Computed values

harmonic transition-state theory on optB88-vdW//rev-vdW-DF2 gives the dissociation of adsorbed SiH2Cl2 into adsorbed SiH2Cl and adsorbed Cl on the Si-terminated (011) surface of PtSi (b < a < c setting) precovered with 5.1 F per nm² (1.58 nm² cell) (remark: the same calculation in rev-vdW-DF2 missed its lab check on clean surfaces' barriers) a log10 of the forward rate constant in s⁻¹ at 200 °C of -8.0, a log10 of the forward rate constant in s⁻¹ at 300 °C of -4.6, a log10 of the forward rate constant in s⁻¹ at 400 °C of -2.2 and a log10 of the probability of reaction per impinging gas molecule at 300 °C, provided the layer does not block it of -16.7.
harmonic transition-state theory on rev-vdW-DF2 predicts that the elementary step SiF2(CH3)2* + * → SiF2CH3* + CH3* on Pt(111) (remark: this method missed its lab check on barriers) has a log10 of the forward rate constant in s⁻¹ at 200 °C of -0.5, a log10 of the forward rate constant in s⁻¹ at 300 °C of 1.5, a log10 of the forward rate constant in s⁻¹ at 400 °C of 2.9, a log10 of the backward rate constant in site⁻¹ s⁻¹ at 300 °C and unit coverages of -6.1 and a log10 of the reaction probability per gas-surface collision at 300 °C of -10.9.
harmonic transition-state theory on r2SCAN+rVV10//rev-vdW-DF2 gives MoBr* dissociation to Mo* + Br* on Si-precovered (14.8 nm⁻²) Si-terminated Mo3Si(110) (1.35 nm² cell) (remark: the same calculation in rev-vdW-DF2 missed its lab check on clean surfaces' barriers; the surface itself rearranges; the layer has a lower arrangement that the search missed; the layer rearranges into a higher form than its reference, and a lower one may exist) a log10 of the forward rate constant in s⁻¹ at 200 °C of 3.1, a log10 of the forward rate constant in s⁻¹ at 300 °C of 4.9, a log10 of the forward rate constant in s⁻¹ at 400 °C of 6.2 and a log10 of the backward rate constant in site⁻¹ s⁻¹ at 300 °C and unit coverages of 13.1.
harmonic transition-state theory on rev-vdW-DF2 predicts that the reaction NiCp(NO)* → Ni(Cp)* + NO* on Ni/Si-terminated NiSi(111) precovered with 1.9 (Cp) per nm² (1.54 nm² cell) (remark: this method missed its lab check on clean surfaces' barriers; may be too fast, as any rise to the separated fragments isn't counted) has a log10 of the forward rate constant in s⁻¹ at 200 °C of 7.8, a log10 of the forward rate constant in s⁻¹ at 300 °C of 8.6, a log10 of the forward rate constant in s⁻¹ at 400 °C of 9.2 and a log10 of the probability of reaction per impinging gas molecule at 300 °C, provided the layer does not block it of 0.0.
harmonic transition-state theory on optB88-vdW//rev-vdW-DF2 predicts that the reaction POF3* → PF3* + O* on Rh(100) (remark: the same calculation in rev-vdW-DF2 missed its lab check on barriers) has a log10 of the forward rate constant in s⁻¹ at 200 °C of 11.5, a log10 of the forward rate constant in s⁻¹ at 300 °C of 11.8, a log10 of the forward rate constant in s⁻¹ at 400 °C of 11.9, a log10 of the backward rate constant in site⁻¹ s⁻¹ at 300 °C and unit coverages of 6.7 and a log10 of the reaction probability per gas-surface collision at 300 °C of 0.0.
harmonic transition-state theory on rev-vdW-DF2 gives the reaction Ti(CH3)Cl3* → TiCl3* + CH3* on Al-terminated Al3Ti(110) precovered with 7.1 CH3 per nm² (1.4 nm² cell) (remark: this method missed its lab check on clean surfaces' barriers; an adsorbed state may be short-lived; the layer has a lower arrangement that the search missed; the saddle has no imaginary mode on a rigid slab; the program warned about an electronic state; the search may have missed a lower arrangement of the layer; the layer is metastable; a lower path may have been missed; may be too fast, as any rise to the separated fragments isn't counted) a log10 of the forward rate constant in s⁻¹ at 200 °C of -2.5, a log10 of the forward rate constant in s⁻¹ at 300 °C of 0.0 and a log10 of the forward rate constant in s⁻¹ at 400 °C of 1.8.
harmonic transition-state theory on RPBE//rev-vdW-DF2 predicts that the reaction RuCl(CO)3* → RuCl(CO)2* + CO* on Ru(0001) (remark: a ligand is bound by another atom than usual; an earlier saddle may be higher) has a log10 of the forward rate constant in s⁻¹ at 200 °C of 11.3, a log10 of the forward rate constant in s⁻¹ at 300 °C of 11.8 and a log10 of the forward rate constant in s⁻¹ at 400 °C of 12.2.
harmonic transition-state theory on rev-vdW-DF2 gives scission of TiO* into Ti* and O* on a TiN(100) surface exposing both N and Ti (remark: this method missed its lab check on barriers) a log10 of the forward rate constant in s⁻¹ at 200 °C of -12.5, a log10 of the forward rate constant in s⁻¹ at 300 °C of -8.1, a log10 of the forward rate constant in s⁻¹ at 400 °C of -5.0 and a log10 of the backward rate constant in site⁻¹ s⁻¹ at 300 °C and unit coverages of 11.0.
harmonic transition-state theory on r2SCAN+rVV10//rev-vdW-DF2 gives the reaction Mo(cyclo[CCHCHCHCH])(Cp)* → Mo(Cp)* + cyclo[CCHCHCHCH]* on Mo(321) (remark: the same calculation in rev-vdW-DF2 missed its lab check on barriers; an adsorbate's ring lies on the surface, and has nearly left its metal) a log10 of the forward rate constant in s⁻¹ at 200 °C of 9.0, a log10 of the forward rate constant in s⁻¹ at 300 °C of 9.7 and a log10 of the forward rate constant in s⁻¹ at 400 °C of 10.2.
harmonic transition-state theory on rev-vdW-DF2 predicts that the surface reaction CH3CNHCH_ads → CH3CNCH_ads + H_ads on CoSi2(110), Co/Si termination (remark: this method missed its lab check on barriers) has a log10 of the forward rate constant in s⁻¹ at 200 °C of 1.9, a log10 of the forward rate constant in s⁻¹ at 300 °C of 4.0, a log10 of the forward rate constant in s⁻¹ at 400 °C of 5.4 and a log10 of the backward rate constant in site⁻¹ s⁻¹ at 300 °C and unit coverages of 3.3.
harmonic transition-state theory on RPBE//rev-vdW-DF2 predicts that *N2H4 → *NH2NH + *H on CH2CHCH2*-precovered Ir(211), 1.8 CH2CHCH2* nm⁻² (1.09 nm² cell) has a log10 of the forward rate constant in s⁻¹ at 200 °C of 8.2, a log10 of the forward rate constant in s⁻¹ at 300 °C of 9.0, a log10 of the forward rate constant in s⁻¹ at 400 °C of 9.6 and a log10 of the backward rate constant in site⁻¹ s⁻¹ at 300 °C and unit coverages of 1.7.
harmonic transition-state theory on r2SCAN+rVV10//rev-vdW-DF2 predicts that the reaction Al(EtCp)(CH3)* → Al(CH3)* + (EtCp)* on Al-terminated Ni2Al3(10-11) (remark: the same calculation in rev-vdW-DF2 missed its lab check on barriers; an adsorbate's ring lies on the surface, and has nearly left its metal) has a log10 of the forward rate constant in s⁻¹ at 200 °C of 10.3, a log10 of the forward rate constant in s⁻¹ at 300 °C of 10.7 and a log10 of the forward rate constant in s⁻¹ at 400 °C of 11.0.
harmonic transition-state theory on rev-vdW-DF2 predicts that the reaction Al(N(CH3)2)3Cl* → Al(N(CH3)2)3* + Cl* on Al/Cu-terminated η2-CuAl(001) (axes b < c < a) (remark: this method missed its lab check on barriers) has a log10 of the forward rate constant in s⁻¹ at 200 °C of 2.5, a log10 of the forward rate constant in s⁻¹ at 300 °C of 4.5, a log10 of the forward rate constant in s⁻¹ at 400 °C of 5.9 and a log10 of the backward rate constant in site⁻¹ s⁻¹ at 300 °C and unit coverages of 3.5.
harmonic transition-state theory on rev-vdW-DF2 predicts that the reaction Cu(dmap)2* → Cu(CH3N(CH3)CH2C(CH3)O)(dmap)* + H* on Al-terminated θ-CuAl2(001) (dmap: 1-dimethylamino-2-propoxide) (remark: this method missed its lab check on barriers; a bond is so stretched that an adsorbate may be little more than its pieces; the barrier may be too low, as DFT didn't follow the whole path; the barrier may be far too high, as the path may not begin at the reactant's lowest pose) has a log10 of the forward rate constant in s⁻¹ at 200 °C of 0.1, a log10 of the forward rate constant in s⁻¹ at 300 °C of 2.6 and a log10 of the forward rate constant in s⁻¹ at 400 °C of 4.3.
harmonic transition-state theory on r2SCAN+rVV10//rev-vdW-DF2 predicts that the reaction Zr(CH3C(CH2)CH3)F3* → ZrF3* + CH3C(CH2)CH3* on Al-terminated D023-ZrAl3(110) (remark: the same calculation in rev-vdW-DF2 missed its lab check on barriers) has a log10 of the forward rate constant in s⁻¹ at 200 °C of -2.6, a log10 of the forward rate constant in s⁻¹ at 300 °C of 0.2, a log10 of the forward rate constant in s⁻¹ at 400 °C of 2.1 and a log10 of the backward rate constant in site⁻¹ s⁻¹ at 300 °C and unit coverages of 6.3.
harmonic transition-state theory on RPBE//rev-vdW-DF2 gives the ethylcyclopentadienyl-splitting step Al(N(CH3)2)2(EtCp)* → Al(N(CH3)2)2* + (EtCp)* on the Al-terminated RuAl(100) surface (remark: an adsorbate's ring lies on the surface, and has nearly left its metal) a log10 of the forward rate constant in s⁻¹ at 200 °C of 10.3, a log10 of the forward rate constant in s⁻¹ at 300 °C of 11.0 and a log10 of the forward rate constant in s⁻¹ at 400 °C of 11.5.
harmonic transition-state theory on r2SCAN+rVV10//rev-vdW-DF2 gives SiHCl3* → SiHCl2* + Cl* on the Si-terminated tetragonal MoSi2(112) surface with 2.4 (CH3)3CN/nm² preadsorbed (1.65 nm² cell) (remark: the same calculation in rev-vdW-DF2 missed its lab check on clean surfaces' barriers; the barrier may be too low, as DFT didn't follow the whole path) a log10 of the forward rate constant in s⁻¹ at 200 °C of -4.6, a log10 of the forward rate constant in s⁻¹ at 300 °C of -1.8, a log10 of the forward rate constant in s⁻¹ at 400 °C of 0.2 and a log10 of the probability of reaction per impinging gas molecule at 300 °C, provided the layer does not block it of -14.9.
harmonic transition-state theory on optB88-vdW//rev-vdW-DF2 gives the reaction Al(CH3)2Cl* → Al(CH3)Cl* + CH3* on Al/Ni-terminated NiAl(110) precovered with 2.4 dmap per nm² (1.64 nm² cell, dmap: 1-dimethylamino-2-propoxide) (remark: the same calculation in rev-vdW-DF2 missed its lab check on clean surfaces' barriers; the layer has a lower arrangement that the search missed; the barrier may be too high, as the path starts above the reactants' lowest state; the layer rearranges into a higher form than its reference, and a lower one may exist; may be too fast, as any rise to the separated fragments isn't counted) a log10 of the forward rate constant in s⁻¹ at 200 °C of 8.0, a log10 of the forward rate constant in s⁻¹ at 300 °C of 8.7 and a log10 of the forward rate constant in s⁻¹ at 400 °C of 9.3.
harmonic transition-state theory on optB88-vdW//rev-vdW-DF2 predicts that the reaction CH3* → CH2* + H* on Si-terminated NiSi2(111) precovered with 3.5 CH3 per nm² (1.15 nm² cell) (remark: the same calculation in rev-vdW-DF2 missed its lab check on clean surfaces' barriers) has a log10 of the forward rate constant in s⁻¹ at 200 °C of -4.8, a log10 of the forward rate constant in s⁻¹ at 300 °C of -1.8, a log10 of the forward rate constant in s⁻¹ at 400 °C of 0.3 and a log10 of the backward rate constant in site⁻¹ s⁻¹ at 300 °C and unit coverages of 5.6.
harmonic transition-state theory on optB88-vdW//rev-vdW-DF2 predicts that the reaction SiH3N(CH3)2* → N(CH3)2* + SiH3* on Si/Ti-terminated Ti5Si3(0001) (remark: the same calculation in rev-vdW-DF2 missed its lab check on barriers; the program warned about an electronic state; it probably has a faster way to split) has a log10 of the forward rate constant in s⁻¹ at 200 °C of 7.2, a log10 of the forward rate constant in s⁻¹ at 300 °C of 8.2, a log10 of the forward rate constant in s⁻¹ at 400 °C of 9.0, a log10 of the backward rate constant in site⁻¹ s⁻¹ at 300 °C and unit coverages of 4.1 and a log10 of the reaction probability per gas-surface collision at 300 °C of 0.0.
harmonic transition-state theory on rev-vdW-DF2 predicts that Co(0001): AlH2(acac)* -> AlH2* + acac* (acac: acetylacetonate) (remark: this method missed its lab check on barriers; the path may rise further; only an estimate, as no saddle converged; a reactant or product has no intact minimum) has a log10 of the forward rate constant in s⁻¹ at 200 °C of 5.8, a log10 of the forward rate constant in s⁻¹ at 300 °C of 6.8, a log10 of the forward rate constant in s⁻¹ at 400 °C of 7.6 and a log10 of the reaction probability per gas-surface collision at 300 °C of 0.0.
harmonic transition-state theory on optB88-vdW//rev-vdW-DF2 predicts that the reaction TiBr4* + SiH3* → TiBr3* + SiH3Br* on Si/Ti-terminated C54-TiSi2(131) (axes a < b < c) (remark: the same calculation in rev-vdW-DF2 missed its lab check on barriers; a lower path, on which other bonds change too, may exist) has a base-10 logarithm of the per-site forward rate constant in s⁻¹ at 200 °C and unit coverages of 2.8, a base-10 logarithm of the per-site forward rate constant in s⁻¹ at 300 °C and unit coverages of 4.6, a base-10 logarithm of the per-site forward rate constant in s⁻¹ at 400 °C and unit coverages of 5.9 and a log10 of the backward rate constant in site⁻¹ s⁻¹ at 300 °C and unit coverages of 5.3.
harmonic transition-state theory on rev-vdW-DF2 predicts that the reaction SiH4* → SiH3* + H* on Co/Si-terminated CoSi(100) precovered with 0.6 iPr-dad per nm² (1.56 nm² cell, iPr-dad: 1,4-diisopropyl-1,4-diazabutadiene) (remark: this method missed its lab check on clean surfaces' barriers; an adsorbed state may be short-lived; the saddle has no imaginary mode on a rigid slab; the saddle is mainly another motion than the bond's breaking) has a log10 of the forward rate constant in s⁻¹ at 200 °C of 11.3, a log10 of the forward rate constant in s⁻¹ at 300 °C of 11.4 and a log10 of the forward rate constant in s⁻¹ at 400 °C of 11.5.
harmonic transition-state theory on RPBE//rev-vdW-DF2 gives the reaction HCO* → CO* + H* on Si-terminated HfSi(210) (axes b < c < a) a log10 of the forward rate constant in s⁻¹ at 200 °C of 7.7, a log10 of the forward rate constant in s⁻¹ at 300 °C of 8.7, a log10 of the forward rate constant in s⁻¹ at 400 °C of 9.5 and a log10 of the backward rate constant in site⁻¹ s⁻¹ at 300 °C and unit coverages of 9.6.
harmonic transition-state theory on rev-vdW-DF2 predicts that the reaction AlH3(N(CH3)3)* → AlH3* + N(CH3)3* on Al/Rh-terminated RhAl(110) precovered with 3.0 PF3 per nm² (1.01 nm² cell) (remark: this method missed its lab check on clean surfaces' barriers; no saddle, and the path may rise further; may be too fast, as any rise to the separated fragments isn't counted) has a log10 of the forward rate constant in s⁻¹ at 200 °C of 1.5, a log10 of the forward rate constant in s⁻¹ at 300 °C of 3.8, a log10 of the forward rate constant in s⁻¹ at 400 °C of 5.5 and a log10 of the probability of reaction per impinging gas molecule at 300 °C, provided the layer does not block it of 0.0.
harmonic transition-state theory on r2SCAN+rVV10//rev-vdW-DF2 predicts that the elementary step ScI3* → ScI2* + I* on Al3Sc(111) (Al/Sc termination, Sc precoverage 10.3 nm⁻²) (1.16 nm² cell) (remark: the same calculation in rev-vdW-DF2 missed its lab check on clean surfaces' barriers; an adsorbed state may be short-lived; it may split as it lands; the saddle has no imaginary mode on a rigid slab; may be too fast, as any rise to the separated fragments isn't counted) has a log10 of the forward rate constant in s⁻¹ at 200 °C of 13.0, a log10 of the forward rate constant in s⁻¹ at 300 °C of 13.1 and a log10 of the forward rate constant in s⁻¹ at 400 °C of 13.1.